First-principles data

* tetragonal Br<sub>6</sub>Ca<sub>2</sub>FRb<sub>3</sub> (No. 139): r²SCAN+rVV10 electron density of states mass 0.40 m_e, effective density of conduction states at 300 K 6.3e+18 per cm³, distance to the next conduction band 0.28 eV, hole mass 5.4 m_e, hole density of states mass 8.7 m_e, effective density of valence states at 300 K 6.5e+20 per cm³
* orthorhombic intermetallic BaIn<sub>2</sub>GaSn (No. 44): r2SCAN formation energy -0.45 eV/atom
* K2InNpCl6 (C2/m): r²SCAN+U magnetisation 0.14 T
* La-Co-Ru-Pt compound La8CoRuPt2 (No. 10): r2SCAN nearest neighbours (La–Co) 2.75 Å, nearest neighbours (La–Ru) 2.82 Å, nearest neighbours (La–Pt) 2.88 Å